DFT results

At the r2SCAN meta-GGA level, MgZrMo (P4/nmm, no. 129) shows an electrons per atom (filled shells, Zr 4d) of 3.2, a band centre from the Fermi level (filled shells, Zr 4d) of -1.76 eV, an electrons per atom (filled shells, Mo 4d) of 5.2 and a band centre from the Fermi level (filled shells, Mo 4d) of -2.36 eV.

At the r2SCAN meta-GGA level, Mn₃FeTe₆ (R3, no. 146) shows an electrons per atom (filled shells, Te 5p) of 4.6 and a band centre from the Fermi level (filled shells, Te 5p) of -2.85 eV.

At the r2SCAN meta-GGA level, Pd3PtAg (C2/m) shows an electrons per atom (filled shells, Pd 4d) of 9.3, a band centre from the Fermi level (filled shells, Pd 4d) of -2.38 eV, an electrons per atom (filled shells, Pt 5d) of 9.0, a band centre from the Fermi level (filled shells, Pt 5d) of -2.97 eV, an electrons per atom (filled shells, Ag 4d) of 9.8 and a band centre from the Fermi level (filled shells, Ag 4d) of -4.19 eV.

At the r2SCAN meta-GGA level, Au₄Zn₂AlSn (R3̄m, no. 166) shows an electrons per atom (filled shells, Au 5d) of 9.7, a band centre from the Fermi level (filled shells, Au 5d) of -5.23 eV, an electrons per atom (filled shells, Zn 3d) of 10, a band centre from the Fermi level (filled shells, Zn 3d) of -7.89 eV, an electrons per atom (filled shells, Al 3p) of 2.7 and a band centre from the Fermi level (filled shells, Al 3p) of -4.84 eV.

At the r2SCAN meta-GGA level, Ni₂ZnIn (Fm3̄m, no. 225) shows an electrons per atom (filled shells, Ni 3d) of 9.0, a band centre from the Fermi level (filled shells, Ni 3d) of -1.76 eV, an electrons per atom (filled shells, Zn 3d) of 10, a band centre from the Fermi level (filled shells, Zn 3d) of -7.50 eV, an electrons per atom (filled shells, In 5s) of 1.3 and a band centre from the Fermi level (filled shells, In 5s) of -6.84 eV.

At the r2SCAN meta-GGA level, LaIr₂Sb₂ (P4/nmm, no. 129) shows an electrons per atom (filled shells, Sb 5s) of 1.5, a band centre from the Fermi level (filled shells, Sb 5s) of -10.51 eV, an electrons per atom (filled shells, Sb 5p) of 3.3 and a band centre from the Fermi level (filled shells, Sb 5p) of -4.35 eV.

According to r2SCAN meta-GGA, Ti₅Si₂Te₂ (Cmce, no. 64) has an electrons per atom (filled shells, Te 5p) of 4.4 and a band centre from the Fermi level (filled shells, Te 5p) of -4.53 eV.

At the r2SCAN meta-GGA level, Ca6PdAg (I4/mmm) shows an electrons per atom (filled shells, Pd 4d) of 9.7, a band centre from the Fermi level (filled shells, Pd 4d) of -2.74 eV, an electrons per atom (filled shells, Ag 4d) of 9.9 and a band centre from the Fermi level (filled shells, Ag 4d) of -5.19 eV.

At the r2SCAN meta-GGA level, YNi₄Ag (F4̄3m, no. 216) shows an electrons per atom (filled shells, Y 4d) of 2.5, a band centre from the Fermi level (filled shells, Y 4d) of -2.58 eV, an electrons per atom (filled shells, Ni 3d) of 8.9, a band centre from the Fermi level (filled shells, Ni 3d) of -1.70 eV, an electrons per atom (filled shells, Ag 4d) of 9.8 and a band centre from the Fermi level (filled shells, Ag 4d) of -4.96 eV.

At the r2SCAN+U level, MgZn₂Mn₃O₈ (P1, no. 1) shows an electrons per atom (filled shells, Zn 3d) of 9.9, a band centre from the valence band top (filled shells, Zn 3d) of -5.50 eV, an electrons per atom (filled shells, Mn 3d) of 4.9, a band centre from the valence band top (filled shells, Mn 3d) of -4.22 eV, an electrons per atom (filled shells, O 2p) of 5.2 and a band centre from the valence band top (filled shells, O 2p) of -3.80 eV.

According to r2SCAN+U, Tl₃Mn₂VF₉ (P3̄m1, no. 164) has an electrons per atom (filled shells, V 3d) of 3.4, a band centre from the valence band top (filled shells, V 3d) of -0.68 eV, an electrons per atom (filled shells, F 2p) of 5.7 and a band centre from the valence band top (filled shells, F 2p) of -6.06 eV.

According to r2SCAN meta-GGA, Pd₆Ag₅Ga (Immm, no. 71) has an electrons per atom (filled shells, Pd 4d) of 9.5, a band centre from the Fermi level (filled shells, Pd 4d) of -2.31 eV, an electrons per atom (filled shells, Ag 4d) of 9.8, a band centre from the Fermi level (filled shells, Ag 4d) of -4.26 eV, an electrons per atom (filled shells, Ga 4s) of 1.2 and a band centre from the Fermi level (filled shells, Ga 4s) of -6.93 eV.

According to r2SCAN meta-GGA, Sr₃Cu₂Fe₂O₅S₂ (I4/mmm, no. 139) has an electrons per atom (filled shells, Cu 3d) of 9.8, a band centre from the valence band top (filled shells, Cu 3d) of -2.03 eV, an electrons per atom (filled shells, Fe 3d) of 5.9, a band centre from the valence band top (filled shells, Fe 3d) of -4.98 eV, an electrons per atom (filled shells, O 2p) of 5.2 and a band centre from the valence band top (filled shells, O 2p) of -4.03 eV.

According to r2SCAN meta-GGA, EuNb8O14 (Pbam) has an electrons per atom (filled shells, O 2p) of 4.9 and a band centre from the Fermi level (filled shells, O 2p) of -5.55 eV.

At the r2SCAN meta-GGA level, CaCo₆P₄ (P6̄m2, no. 187) shows an electrons per atom (filled shells, Co 3d) of 8.0, a band centre from the Fermi level (filled shells, Co 3d) of -2.20 eV, an electrons per atom (filled shells, P 3p) of 3.8 and a band centre from the Fermi level (filled shells, P 3p) of -5.21 eV.

At the r2SCAN+rVV10 level, BaHo2Te4 (Pnma) shows an electrons per atom (filled shells, Ba 5p) of 6.0, a band centre from the valence band top (filled shells, Ba 5p) of -13.34 eV, an electrons per atom (filled shells, Ho 5d) of 1.9, an electrons per atom (filled shells, Te 5s) of 1.7, a band centre from the valence band top (filled shells, Te 5s) of -10.43 eV and an electrons per atom (filled shells, Te 5p) of 4.8.

According to r2SCAN+rVV10, C12H8ClFN4O7 (P-1) has an electrons per atom (filled shells, N 2p) of 2.3, a band centre from the valence band top (filled shells, N 2p) of -7.88 eV, an electrons per atom (filled shells, Cl 3p) of 5.0, a band centre from the valence band top (filled shells, Cl 3p) of -2.79 eV, an electrons per atom (filled shells, F 2p) of 5.2 and a band centre from the valence band top (filled shells, F 2p) of -5.54 eV.

According to r2SCAN+rVV10, C₂₀H₁₂F₆O₄ (P1̄, no. 2) has an electrons per atom (filled shells, F 2p) of 5.2 and a band centre from the valence band top (filled shells, F 2p) of -5.75 eV.

At the r2SCAN+rVV10 level, C₁₄H₁₄CoN₂O₄ (P1̄, no. 2) shows an electrons per atom (filled shells, C 2p) of 2.6, a band centre from the valence band top (filled shells, C 2p) of -6.06 eV, an electrons per atom (filled shells, O 2p) of 4.7 and a band centre from the valence band top (filled shells, O 2p) of -4.43 eV.

At the r2SCAN meta-GGA level, La₃Ga₃Al₈ (Immm, no. 71) shows an electrons per atom (filled shells, La 5d) of 2.4, a band centre from the Fermi level (filled shells, La 5d) of -2.45 eV, an electrons per atom (filled shells, La 4f) of 0.2, a band centre from the Fermi level (filled shells, La 4f) of -1.55 eV, an electrons per atom (filled shells, Ga 4s) of 1.1 and a band centre from the Fermi level (filled shells, Ga 4s) of -6.18 eV.

According to r2SCAN+U+rVV10, Mg₅MnI₁₂ (C2/m, no. 12) has an electrons per atom (filled shells, Mn 3d) of 5.3, a band centre from the valence band top (filled shells, Mn 3d) of -3.65 eV, an electrons per atom (filled shells, I 5p) of 5.6 and a band centre from the valence band top (filled shells, I 5p) of -1.70 eV.

According to r2SCAN+rVV10, PbRuF₇ (P1̄, no. 2) has an electrons per atom (filled shells, Pb 6s) of 1.9, a band centre from the valence band top (filled shells, Pb 6s) of -4.05 eV, an electrons per atom (filled shells, Pb 6p) of 0.6, a band centre from the valence band top (filled shells, Pb 6p) of -2.92 eV, an electrons per atom (filled shells, Ru 4d) of 5.2 and a band centre from the valence band top (filled shells, Ru 4d) of -4.32 eV.

At the r2SCAN+rVV10 level, Ba₂MgUS₆ (P2₁/c, no. 14) shows an electrons per atom (filled shells, Ba 5p) of 6.0, a band centre from the valence band top (filled shells, Ba 5p) of -11.98 eV, an electrons per atom (filled shells, U 6d) of 3.0, an electrons per atom (filled shells, U 5f) of 2.8, a band centre from the valence band top (filled shells, U 5f) of -1.29 eV and an electrons per atom (filled shells, S 3p) of 4.8.

At the r2SCAN meta-GGA level, NiSbS (nickel antimonide sulfide) (Pmn2₁, no. 31) shows an electrons per atom (filled shells, Ni 3d) of 8.8, a band centre from the Fermi level (filled shells, Ni 3d) of -2.59 eV, an electrons per atom (filled shells, Sb 5s) of 1.8, a band centre from the Fermi level (filled shells, Sb 5s) of -9.67 eV, an electrons per atom (filled shells, Sb 5p) of 3.0 and a band centre from the Fermi level (filled shells, Sb 5p) of -4.15 eV.

At the r2SCAN meta-GGA level, MnFe₂PtN (P4/mmm, no. 123) shows an electrons per atom (filled shells, Mn 3d) of 5.5, a band centre from the Fermi level (filled shells, Mn 3d) of -2.95 eV, an electrons per atom (filled shells, Fe 3d) of 6.5, a band centre from the Fermi level (filled shells, Fe 3d) of -3.33 eV, an electrons per atom (filled shells, Pt 5d) of 9.1 and a band centre from the Fermi level (filled shells, Pt 5d) of -3.46 eV.

At the r2SCAN meta-GGA level, Ac₂OS₂ (P2₁/c, no. 14) shows an electrons per atom (filled shells, S 3p) of 4.6 and a band centre from the valence band top (filled shells, S 3p) of -1.28 eV.

At the r2SCAN+rVV10 level, C₁₀H₈ClN₃O₄ (P2₁, no. 4) shows an electrons per atom (filled shells, C 2p) of 2.6, a band centre from the valence band top (filled shells, C 2p) of -4.72 eV, an electrons per atom (filled shells, H 1s) of 0.6, a band centre from the valence band top (filled shells, H 1s) of -6.57 eV, an electrons per atom (filled shells, O 2p) of 4.5 and a band centre from the valence band top (filled shells, O 2p) of -2.84 eV.

According to r2SCAN meta-GGA, LaAg(SeO₄)₂ (P1̄, no. 2) has an electrons per atom (filled shells, Se 4p) of 1.4, a band centre from the valence band top (filled shells, Se 4p) of -6.33 eV, an electrons per atom (filled shells, O 2p) of 4.8 and a band centre from the valence band top (filled shells, O 2p) of -3.25 eV.

At the r2SCAN meta-GGA level, CoNi4Zn5 (P4/mmm) shows an electrons per atom (filled shells, Co 3d) of 7.9, a band centre from the Fermi level (filled shells, Co 3d) of -2.39 eV, an electrons per atom (filled shells, Ni 3d) of 9.1, a band centre from the Fermi level (filled shells, Ni 3d) of -1.77 eV, an electrons per atom (filled shells, Zn 3d) of 10 and a band centre from the Fermi level (filled shells, Zn 3d) of -7.47 eV.

At the r2SCAN meta-GGA level, K₂SbF₅ (potassium pentafluoroantimonate) (P2₁/c, no. 14) shows an electrons per atom (filled shells, K 3p) of 6.0, a band centre from the valence band top (filled shells, K 3p) of -11.32 eV, an electrons per atom (filled shells, Sb 5s) of 1.6, a band centre from the valence band top (filled shells, Sb 5s) of -5.24 eV, an electrons per atom (filled shells, Sb 5p) of 1.2 and a band centre from the valence band top (filled shells, Sb 5p) of -3.75 eV.

According to r2SCAN meta-GGA, Sc6GaSn2 (P-62m) has an electrons per atom (filled shells, Sc 3d) of 1.8, a band centre from the Fermi level (filled shells, Sc 3d) of -1.34 eV, an electrons per atom (filled shells, Ga 4s) of 1.2, a band centre from the Fermi level (filled shells, Ga 4s) of -6.54 eV, an electrons per atom (filled shells, Ga 4p) of 3.0 and a band centre from the Fermi level (filled shells, Ga 4p) of -1.78 eV.

At the r2SCAN meta-GGA level, Sr₂LuSbO₆ (R3̄, no. 148) shows an electrons per atom (filled shells, Sb 5p) of 1.1, a band centre from the valence band top (filled shells, Sb 5p) of -4.27 eV, an electrons per atom (filled shells, O 2p) of 5.1 and a band centre from the valence band top (filled shells, O 2p) of -1.86 eV.